Relaxed structures from a DFT study of Se on As's site at the As core of the 30° Shockley partial in GaAs (F-43m)

They can include metastable forms and reference structures, such as a clean host or a free molecule. Learned potentials proposed many of the starting structures, and made any amorphous part.

The defect in the dipole's cell (As287Ga288Se, charge -1), relaxed in r2SCAN:
576
Lattice="21.4436 -19.6645 0.9696 20.3312 19.6645 -0.8532 0 0 16.0337" pbc="T T T"
As 12.496 9.406 -0.36
Ga 28.729 10.252 -0.289
As 17.194 6.131 -0.184
As 24.155 6.128 -0.152
Ga 19.514 6.942 -0.152
Ga 26.46 6.949 -0.206
As 19.492 9.396 -0.163
As 26.433 9.402 -0.209
Ga 14.83 10.216 -0.233
Ga 21.809 10.213 -0.157
As 14.856 12.676 -0.205
Ga 17.251 3.677 -0.119
Ga 24.218 3.675 -0.099
As 21.814 12.667 -0.121
Ga 17.188 13.488 -0.13
Ga 24.127 13.491 -0.149
As 24.161 15.943 -0.074
Ga 15.114 0.404 0.035
Ga 22.024 0.401 0.044
As 17.251 15.944 -0.044
Ga 19.583 16.777 -0.015
As 12.838 -0.43 0.139
Ga 26.86 -2.858 0.236
Ga 12.95 -2.883 0.262
As 29.295 -6.94 0.402
Ga 10.708 -6.181 0.444
As 31.642 -3.586 0.394
Ga 31.623 -6.068 0.495
As 10.688 -3.749 0.473
As 8.396 -6.976 0.597
Ga 6.133 -2.876 0.744
Ga 33.998 -2.807 0.862
As 6.245 -0.422 0.938
Ga 3.98 0.417 0.947
As 41.212 -0.425 1.111
Ga 38.927 0.412 1.167
As 4.235 2.871 1.208
As 34.159 -0.364 1.281
Ga 6.605 3.645 1.29
As 6.649 6.117 1.375
Ga 34.488 3.75 1.506
As 34.527 6.192 1.534
Ga 8.989 6.92 1.557
Ga 11.329 10.252 1.617
As 11.418 2.791 1.707
As 32.189 2.998 1.674
As 13.687 6.126 1.724
Ga 29.909 7.009 1.669
As 29.891 9.449 1.69
As 9.424 -0.558 1.79
Ga 13.724 3.664 1.803
Ga 27.679 3.685 1.849
As 27.624 6.142 1.789
Ga 16.013 6.943 1.805
As 16.002 9.402 1.785
As 22.963 9.392 1.843
Ga 18.327 10.215 1.838
Ga 25.273 10.211 1.805
As 25.267 12.66 1.839
As 18.428 2.857 1.907
As 25.383 2.859 1.909
Ga 20.74 3.67 1.918
As 20.679 6.123 1.861
Ga 22.992 6.939 1.852
As 18.343 12.671 1.875
Ga 20.665 13.491 1.894
As 23.219 -0.42 2.044
As 30.041 -0.408 1.953
Ga 25.519 0.405 2.007
As 20.718 15.947 1.979
Ga 23.038 16.782 1.959
As 16.241 -0.411 2.084
Ga 11.593 0.348 2.126
Ga 18.546 0.406 2.052
As 18.73 -16.788 2.211
Ga 21.044 -15.959 2.18
As 21.043 -3.685 2.186
Ga 16.387 -2.862 2.204
Ga 23.355 -2.871 2.189
As 21.109 -13.503 2.254
Ga 16.499 -12.666 2.311
Ga 23.43 -12.686 2.266
As 16.503 -10.216 2.33
As 23.452 -10.229 2.291
Ga 18.812 -9.404 2.289
Ga 25.779 -9.42 2.336
As 18.79 -6.951 2.268
As 25.77 -6.961 2.306
Ga 14.145 -6.135 2.338
Ga 21.101 -6.138 2.255
As 14.092 -3.684 2.285
As 28.052 -3.68 2.283
Ga 30.372 -2.821 2.32
Ga 11.868 -9.401 2.449
Ga 28.094 -6.137 2.378
Ga 32.167 0.657 2.375
As 30.452 -10.264 2.485
As 11.842 -6.951 2.461
As 32.793 -6.935 2.536
Ga 9.519 -2.845 2.479
Ga 7.238 -6.182 2.625
As 7.257 -3.749 2.698
Ga 35.135 -6.149 2.758
As 35.189 -3.691 2.844
Ga 37.546 -2.89 2.939
As 2.859 -0.418 2.964
Ga 0.569 0.417 3.031
Ga 7.572 0.389 2.962
As 37.784 -0.436 3.151
Ga 35.503 0.367 3.246
As 7.782 2.837 3.319
As 35.616 2.856 3.459
Ga 10.153 3.591 3.617
As 10.164 6.077 3.602
Ga 33.376 7.004 3.552
Ga 31.083 3.853 3.687
As 31.05 6.269 3.676
Ga 12.491 6.932 3.7
As 12.496 9.408 3.651
Ga 28.738 10.231 3.72
As 14.925 2.849 3.844
As 28.841 2.865 3.84
As 17.189 6.125 3.825
Ga 26.465 6.953 3.8
As 19.49 9.394 3.844
As 26.433 9.403 3.798
Ga 14.827 10.222 3.776
As 14.848 12.685 3.806
As 21.916 2.853 3.931
Ga 17.246 3.67 3.893
Ga 24.218 3.672 3.907
As 24.16 6.126 3.853
Ga 19.51 6.938 3.858
Ga 21.807 10.212 3.852
As 21.816 12.667 3.888
Ga 17.181 13.491 3.882
Ga 24.13 13.49 3.86
As 24.171 15.946 3.941
As 19.754 -0.416 4.047
Ga 22.051 0.402 4.034
Ga 28.913 0.383 3.977
As 17.236 15.946 3.976
Ga 19.566 16.778 3.996
As 26.629 -0.421 4.053
Ga 15.05 0.4 4.083
As 22.19 -16.784 4.176
Ga 17.578 -15.964 4.231
Ga 24.524 -15.96 4.187
As 17.571 -3.687 4.202
As 24.533 -3.694 4.216
Ga 19.872 -2.868 4.176
As 12.741 -0.433 4.189
As 17.641 -13.505 4.296
As 24.59 -13.502 4.271
Ga 19.952 -12.684 4.265
Ga 26.927 -12.698 4.335
As 19.968 -10.228 4.289
Ga 15.347 -9.404 4.342
Ga 22.285 -9.412 4.29
As 15.323 -6.956 4.324
As 22.269 -6.958 4.267
Ga 17.627 -6.138 4.27
Ga 24.589 -6.148 4.294
Ga 12.928 -2.876 4.298
Ga 26.849 -2.866 4.251
As 13.043 -10.222 4.419
As 26.955 -10.232 4.353
As 29.299 -6.936 4.409
As 31.658 -3.583 4.399
Ga 29.287 -9.411 4.461
Ga 10.675 -6.13 4.483
Ga 31.629 -6.067 4.501
As 10.631 -3.668 4.502
As 8.388 -6.991 4.608
Ga 6.157 -2.901 4.74
Ga 34.038 -2.844 4.854
As 6.34 -0.438 4.913
Ga 32.251 0.654 4.859
Ga 4.05 0.421 4.972
As 41.16 -0.422 5.127
Ga 38.87 0.415 5.201
As 4.242 2.879 5.219
As 34.372 -0.43 5.275
Ga 6.592 3.691 5.294
As 6.643 6.149 5.387
Ga 34.509 3.756 5.479
As 34.535 6.196 5.533
As 32.226 2.979 5.636
Ga 8.987 6.931 5.565
Ga 11.328 10.257 5.626
As 11.379 2.78 5.715
As 13.676 6.11 5.734
Ga 29.904 7.009 5.709
As 29.892 9.443 5.714
Ga 13.716 3.643 5.812
Ga 27.67 3.685 5.826
As 27.618 6.141 5.798
Ga 16.006 6.934 5.813
As 15.997 9.394 5.791
Ga 18.324 10.207 5.846
Ga 25.271 10.202 5.815
As 30.24 -0.35 5.947
As 18.44 2.856 5.912
As 25.375 2.856 5.917
Ga 20.749 3.671 5.925
As 20.683 6.124 5.867
Ga 22.994 6.937 5.857
As 22.962 9.389 5.851
As 25.259 12.65 5.852
As 18.341 12.664 5.881
Ga 20.662 13.487 5.9
As 16.312 -0.423 6.05
Ga 18.597 0.406 6.036
Ga 25.482 0.402 6.041
As 20.711 15.943 5.981
Ga 23.027 16.781 5.962
As 23.194 -0.424 6.064
As 18.717 -16.786 6.222
Ga 21.036 -15.958 6.19
As 21.041 -3.688 6.194
Ga 16.413 -2.875 6.201
Ga 23.351 -2.874 6.199
As 21.105 -13.501 6.262
Ga 16.505 -12.665 6.314
Ga 23.427 -12.681 6.274
As 16.505 -10.217 6.337
As 23.453 -10.224 6.299
Ga 18.814 -9.404 6.297
Ga 25.781 -9.413 6.346
As 18.79 -6.953 6.276
As 25.777 -6.952 6.315
Ga 14.164 -6.162 6.337
Ga 21.101 -6.14 6.263
As 14.125 -3.714 6.271
As 28.075 -3.66 6.288
Ga 30.4 -2.783 6.318
Ga 11.619 0.369 6.254
Ga 11.88 -9.444 6.435
As 11.87 -7.008 6.425
Ga 28.105 -6.122 6.385
As 30.451 -10.256 6.495
As 32.79 -6.931 6.547
Ga 7.232 -6.208 6.637
Ga 9.53 -3.007 6.62
As 7.228 -3.771 6.726
Ga 35.13 -6.146 6.777
As 35.173 -3.687 6.879
As 2.841 -0.416 6.941
Ga 37.524 -2.876 6.958
Ga 0.562 0.421 7.009
Ga 7.335 0.424 7.001
As 37.701 -0.415 7.199
As 9.512 -0.618 7.276
Ga 35.407 0.448 7.332
As 7.754 2.848 7.314
As 35.597 2.906 7.479
Ga 10.148 3.595 7.637
As 10.155 6.078 7.61
Ga 33.376 6.985 7.56
Ga 31.084 3.729 7.675
As 31.07 6.18 7.676
Ga 12.488 6.93 7.708
As 12.494 9.406 7.657
Ga 28.727 10.228 7.731
As 14.95 2.849 7.847
As 28.812 2.885 7.839
As 17.197 6.132 7.832
Ga 26.459 6.94 7.811
As 26.429 9.39 7.808
Ga 14.828 10.214 7.784
As 14.853 12.676 7.812
Ga 28.996 0.441 7.912
As 21.917 2.852 7.942
Ga 17.261 3.679 7.895
Ga 24.22 3.672 7.917
As 24.153 6.124 7.864
Ga 19.516 6.942 7.865
As 19.49 9.395 7.854
Ga 21.806 10.209 7.86
As 21.807 12.663 7.897
Ga 17.184 13.487 7.886
Ga 24.118 13.481 7.87
As 24.138 15.934 7.949
As 26.696 -0.41 8.031
As 17.244 15.943 7.973
Ga 19.572 16.777 8.002
As 12.969 -0.463 8.137
As 19.744 -0.418 8.067
Ga 15.214 0.408 8.053
Ga 22.038 0.399 8.054
As 22.187 -16.782 8.182
Ga 17.578 -15.957 8.247
Ga 24.518 -15.955 8.195
As 17.574 -3.691 8.213
As 24.541 -3.687 8.223
Ga 19.874 -2.869 8.187
As 17.638 -13.499 8.308
As 24.587 -13.498 8.278
Ga 19.951 -12.682 8.275
As 19.969 -10.225 8.299
Ga 22.286 -9.409 8.3
As 15.324 -6.968 8.336
As 22.272 -6.954 8.276
Ga 17.627 -6.143 8.28
Ga 24.593 -6.143 8.302
Ga 12.992 -2.925 8.288
Ga 26.859 -2.858 8.252
Ga 26.922 -12.693 8.353
As 13.038 -10.236 8.432
As 26.952 -10.229 8.367
Ga 15.344 -9.417 8.352
As 29.294 -6.935 8.42
As 31.642 -3.583 8.412
Ga 29.285 -9.41 8.472
Ga 10.735 -6.307 8.473
Ga 31.623 -6.066 8.512
As 10.76 -3.901 8.483
As 8.395 -7.005 8.616
Ga 6.105 -2.901 8.751
Ga 33.998 -2.805 8.878
As 6.136 -0.431 8.928
Ga 3.897 0.439 9
As 41.196 -0.423 9.122
Ga 38.915 0.414 9.18
As 4.218 2.883 9.233
As 34.16 -0.362 9.296
Ga 6.587 3.673 9.313
As 6.639 6.135 9.402
Ga 34.488 3.75 9.524
As 34.526 6.191 9.553
Ga 8.984 6.924 9.579
Ga 11.328 10.253 9.635
As 11.431 2.803 9.702
As 32.188 2.997 9.692
As 13.691 6.127 9.738
Ga 29.909 6.997 9.688
As 29.895 9.434 9.71
As 9.582 -0.63 9.815
Ga 13.747 3.668 9.813
As 27.622 6.135 9.807
Ga 16.018 6.945 9.821
As 16.001 9.402 9.801
Ga 25.274 10.207 9.821
As 18.441 2.858 9.922
As 25.382 2.856 9.926
Ga 20.749 3.673 9.933
Ga 27.678 3.68 9.866
As 20.683 6.126 9.877
Ga 22.995 6.94 9.869
As 22.964 9.392 9.86
Ga 18.326 10.214 9.856
As 18.338 12.67 9.893
As 25.268 12.656 9.854
Ga 20.659 13.488 9.912
As 30.04 -0.407 9.971
Ga 25.518 0.403 10.026
As 20.702 15.943 9.996
Ga 23.017 16.777 9.979
As 16.32 -0.422 10.092
As 23.219 -0.42 10.065
Ga 11.777 0.385 10.074
Ga 18.602 0.408 10.067
As 18.724 -16.786 10.229
Ga 21.038 -15.956 10.199
As 21.046 -3.685 10.204
Ga 16.425 -2.874 10.216
Ga 23.357 -2.871 10.207
As 21.105 -13.5 10.272
Ga 16.499 -12.668 10.329
Ga 23.426 -12.683 10.286
As 16.504 -10.219 10.35
As 23.45 -10.226 10.31
Ga 18.813 -9.405 10.307
As 18.792 -6.953 10.287
As 25.768 -6.959 10.327
Ga 21.103 -6.138 10.273
As 14.139 -3.719 10.295
As 28.05 -3.679 10.301
Ga 30.371 -2.82 10.337
Ga 25.776 -9.417 10.36
Ga 14.171 -6.169 10.351
Ga 28.093 -6.135 10.397
Ga 9.571 -3.025 10.424
Ga 32.167 0.657 10.393
As 30.449 -10.261 10.504
Ga 11.888 -9.464 10.466
As 11.885 -7.034 10.476
As 32.792 -6.934 10.553
Ga 7.241 -6.193 10.637
As 7.255 -3.751 10.702
Ga 35.133 -6.149 10.775
Ga 7.476 0.381 10.841
As 35.187 -3.691 10.861
Ga 37.542 -2.889 10.958
As 2.797 -0.423 10.992
Ga 0.524 0.422 11.053
As 37.781 -0.435 11.17
Ga 35.501 0.368 11.265
As 7.804 2.807 11.303
As 35.613 2.857 11.479
Ga 10.179 3.576 11.635
As 10.166 6.065 11.613
Ga 33.38 6.996 11.58
Ga 31.083 3.851 11.707
As 31.051 6.266 11.697
Ga 12.493 6.928 11.716
As 12.495 9.405 11.666
Ga 28.738 10.229 11.735
As 17.196 6.129 11.841
Ga 26.465 6.951 11.817
As 26.434 9.402 11.815
Ga 14.827 10.22 11.794
As 14.846 12.683 11.823
As 14.942 2.853 11.856
As 21.917 2.855 11.95
As 28.841 2.864 11.859
Ga 17.259 3.676 11.906
Ga 24.219 3.673 11.925
As 24.16 6.127 11.871
Ga 19.516 6.942 11.874
As 19.493 9.396 11.861
Ga 21.81 10.213 11.869
As 21.817 12.668 11.903
Ga 17.179 13.489 11.901
Ga 24.131 13.49 11.875
As 24.171 15.944 11.948
Ga 28.911 0.383 11.996
As 17.232 15.945 11.994
Ga 19.561 16.776 12.018
As 12.848 -0.447 12.13
As 19.762 -0.415 12.082
As 26.627 -0.421 12.074
Ga 15.13 0.406 12.061
Ga 22.057 0.403 12.06
As 22.18 -16.782 12.196
Ga 24.514 -15.954 12.214
As 17.579 -3.688 12.229
As 24.531 -3.692 12.237
Ga 19.879 -2.867 12.198
Ga 17.575 -15.962 12.251
As 17.639 -13.503 12.317
As 24.584 -13.499 12.292
Ga 19.95 -12.683 12.285
As 19.966 -10.226 12.31
Ga 22.283 -9.411 12.31
As 22.267 -6.956 12.288
Ga 17.632 -6.139 12.292
Ga 24.587 -6.146 12.315
Ga 12.968 -2.902 12.284
Ga 26.848 -2.866 12.27
Ga 26.924 -12.702 12.369
As 26.954 -10.235 12.378
Ga 15.35 -9.409 12.366
As 15.329 -6.961 12.353
As 29.298 -6.937 12.427
As 31.657 -3.584 12.417
As 13.049 -10.233 12.458
Ga 29.286 -9.412 12.482
Ga 10.708 -6.203 12.466
Ga 31.628 -6.068 12.519
As 10.694 -3.759 12.452
As 8.397 -6.992 12.62
Ga 6.149 -2.881 12.742
Ga 34.037 -2.845 12.873
As 6.311 -0.422 12.883
Ga 32.252 0.652 12.878
Ga 4.023 0.417 12.966
As 41.146 -0.423 13.156
Ga 38.86 0.415 13.225
As 4.244 2.871 13.233
As 34.373 -0.431 13.295
Ga 6.617 3.632 13.315
As 6.654 6.107 13.403
Ga 34.509 3.756 13.503
As 34.535 6.196 13.562
Ga 8.991 6.915 13.583
Ga 11.328 10.252 13.643
As 11.41 2.789 13.726
As 32.226 2.978 13.656
As 13.684 6.117 13.748
Ga 29.904 7.015 13.727
As 29.891 9.451 13.733
Ga 13.734 3.655 13.827
Ga 27.67 3.688 13.845
As 27.618 6.144 13.816
Ga 16.012 6.939 13.829
As 16 9.397 13.807
Ga 25.278 10.214 13.831
Se 9.492 -0.608 13.907
As 18.438 2.859 13.932
As 25.375 2.858 13.936
Ga 20.748 3.673 13.943
As 20.685 6.127 13.885
Ga 22.997 6.942 13.875
As 22.968 9.395 13.868
Ga 18.327 10.21 13.863
As 18.344 12.666 13.897
As 25.273 12.665 13.864
Ga 20.665 13.488 13.917
As 30.24 -0.35 13.965
As 20.718 15.943 13.996
Ga 23.037 16.78 13.976
As 16.29 -0.415 14.085
As 23.192 -0.422 14.091
Ga 11.711 0.371 14.136
Ga 18.583 0.409 14.064
Ga 25.481 0.404 14.063
As 18.714 -16.786 14.241
Ga 21.032 -15.957 14.212
As 21.039 -3.686 14.22
Ga 16.407 -2.867 14.22
Ga 23.35 -2.872 14.22
As 21.103 -13.5 14.282
Ga 16.504 -12.663 14.336
Ga 23.425 -12.68 14.296
As 23.452 -10.223 14.318
Ga 18.812 -9.402 14.319
As 18.788 -6.95 14.302
As 25.777 -6.952 14.333
Ga 21.099 -6.138 14.285
As 14.116 -3.698 14.297
As 28.075 -3.66 14.306
Ga 30.4 -2.784 14.336
As 16.504 -10.214 14.363
Ga 25.781 -9.413 14.367
Ga 14.159 -6.149 14.357
Ga 28.105 -6.123 14.403
As 30.452 -10.268 14.51
Ga 11.877 -9.427 14.467
As 11.864 -6.987 14.463
Ga 9.557 -2.99 14.501
As 32.789 -6.935 14.564
Ga 7.246 -6.176 14.648
As 7.245 -3.729 14.724
Ga 35.129 -6.148 14.795
As 35.173 -3.688 14.897
Ga 37.524 -2.878 14.978
As 2.85 -0.42 14.953
Ga 0.571 0.42 15.027
Ga 7.472 0.36 14.998
As 37.7 -0.418 15.224
As 7.813 2.799 15.335
Ga 35.407 0.445 15.353
As 35.598 2.903 15.498
As 10.165 6.069 15.624
Ga 33.372 7 15.585
Ga 10.183 3.581 15.67
Ga 31.084 3.734 15.692
As 31.07 6.186 15.694
Ga 12.492 6.93 15.726
Ga 28.998 0.443 15.929
As 14.937 2.853 15.869
As 28.813 2.888 15.856
As 26.699 -0.409 16.049
As 21.914 2.854 15.961
As 19.724 -0.414 16.096
As 22.194 -16.784 16.196
Ga 24.528 -15.959 16.212
As 17.557 -3.681 16.24
As 24.542 -3.686 16.241
Ga 19.861 -2.866 16.208
Ga 17.578 -15.958 16.266
As 17.639 -13.5 16.327
As 24.591 -13.503 16.294
Ga 19.951 -12.682 16.295
As 19.97 -10.225 16.317
Ga 22.287 -9.409 16.318
As 22.273 -6.954 16.294
Ga 17.617 -6.134 16.302
Ga 24.594 -6.141 16.319
Ga 26.931 -12.709 16.365
As 26.956 -10.241 16.38
Ga 15.338 -9.402 16.374
As 15.311 -6.951 16.363
As 13.03 -10.215 16.464
Ga 29.287 -9.416 16.486
